Calculated properties

At the HSE06 level, cubic AlMoF6 in Fm-3m, No. 225 shows a calculated smallest direct gap of 4.60 eV.

According to r2SCAN, triclinic K2BeSnF6 in P1, No. 1 has a shortest Be–F bond length of 1.52 Å, a shortest Sn–F bond length of 2.01 Å and a shortest K–F bond length of 2.56 Å.